Computed values

Task: estimate the r²SCAN+rVV10 result for orthorhombic BaCuSnSb (Cmcm) (remark: doubtful: it includes the strain energy of another functional's geometry).
Answer: formation energy -0.6 eV/atom

Q: What does DFT (PBEsol) give for orthorhombic Hf3Ga3Al4Tl2 (F222)?
A: The formation energy is -0.3 eV/atom.

Task: estimate the r²SCAN+D3(BJ)-ATM result for Ca5Pd2 (C2/c).
Answer: formation energy -0.5 eV/atom

Q: What does rVV10 give for monoclinic Ga6Te5Se (Cm)?
A: The formation energy is -0.4 eV/atom.

Task: estimate the r2SCAN meta-GGA result for Sr2Rh3AgSb4 (P-4m2).
Answer: formation energy -0.7 eV/atom

Task: estimate the rev-vdW-DF2 result for orthorhombic MnFeNi5Ga (Amm2) (remark: doubtful: it includes the strain energy of another functional's geometry).
Answer: formation energy -0.1 eV/atom

Task: estimate the vdW-DF-cx result for trigonal Mg6Sn2O (P-3m1) (remark: doubtful: it includes the strain energy of another functional's geometry).
Answer: formation energy -0.7 eV/atom

Q: What does r2SCAN meta-GGA give for Ti2Ru3Al (P4/mmm)?
A: The formation energy is -0.9 eV/atom.

Task: estimate the HSE06 hybrid DFT result for tetragonal Pd9GaSn2 (P4/mmm).
Answer: formation energy -0.7 eV/atom

Q: What does DFT-LDA give for monoclinic Ba2ZnAgPb2 (C2/m) (remark: doubtful: it includes the strain energy of another functional's geometry)?
A: The formation energy is -0.4 eV/atom.

Q: What does PET-OMat-S (machine-learned potential) give for monoclinic CsAuTeSe2 (C2/c)?
A: The formation energy is -0.5 eV/atom.

Q: What does rev-vdW-DF2 give for triclinic ordered SnSe0.875S0.125 (P1)?
A: The formation energy is -0.5 eV/atom.

Task: estimate the r²SCAN+D3(BJ) result for rhombohedral InGa2BAs4 (R3m) (remark: doubtful: it includes the strain energy of another functional's geometry).
Answer: formation energy -0.1 eV/atom

Task: estimate the r2SCAN meta-GGA result for orthorhombic Sr4Pd3Au5Sn2Ge6 (Fmm2).
Answer: formation energy -0.6 eV/atom

Task: estimate the SevenNet-l3i5 (machine-learned potential) result for RbKMgSnTe4 (I222).
Answer: formation energy -0.8 eV/atom

Task: estimate the PBEsol+D3 result for cubic ordered Ba0.25Sr0.75Po (Pm-3m).
Answer: formation energy -1.6 eV/atom